Compound  Case  Method  Remark  Result
β-Ga2O3 (C2/m) with Ta on 4.17% of the Ga sites (1.6×10²¹ cm⁻³)  periodic array of neutral dopants, site beside 6 O, at the undoped r2SCAN lattice, no spin-orbit coupling  TASK on r2SCAN geometries  the same calculation in HSE06 missed its lab check; dopant states pin the Fermi level, so the carrier count is an estimate  rise of the absorption edge (undoped host with as many electrons in rigid bands) 1.101 eV; optical effective mass (undoped host with as many electrons in rigid bands) 0.459 m_e; unscreened plasma energy (undoped host with as many electrons in rigid bands) 1.88 eV
GaAs:Mg (F-43m, N_Mg = 8.1×10²⁰ cm⁻³, 3.7% of Ga sites)  periodic charge-neutral doping, pristine r2SCAN lattice constants, SOC not included  LAK on r2SCAN geometries  the same calculation in HSE06 missed its lab check  rise of the absorption edge (undoped host with as many holes in rigid bands) 0.454 eV; optical effective mass (undoped host with as many holes in rigid bands) 0.431 m_e; unscreened plasma energy (undoped host with as many holes in rigid bands) 1.61 eV
Sn-substituted β-Ga2O3 (C2/m, Sn on Ga sites, Sn/(Sn+Ga) = 4.17 at.%, 1.6×10²¹ cm⁻³)  dopants: neutral and periodic, site neighbors: 6 O, lattice: undoped r2SCAN, site symmetry: m, SOC: off  r2SCAN meta-GGA  the same calculation in HSE06 missed its lab check  rise of the absorption edge (undoped host with as many electrons in rigid bands) 1.370 eV; optical effective mass (undoped host with as many electrons in rigid bands) 0.485 m_e; unscreened plasma energy (undoped host with as many electrons in rigid bands) 2.12 eV
crystalline InGaZnO4 (R3m) at a substitutional W doping level of 1.4×10²¹/cm³ (Zn-site fraction 11.1%)  crystalline, separate Ga and Zn layers, periodic dopants (q = 0, site sym. m), undoped r2SCAN cell, w/o SOC  HSE06 on r2SCAN geometries  this method missed its lab check  rise of the absorption edge (undoped host with as many electrons in rigid bands) 1.902 eV; optical effective mass (undoped host with as many electrons in rigid bands) 0.619 m_e; unscreened plasma energy (undoped host with as many electrons in rigid bands) 2.46 eV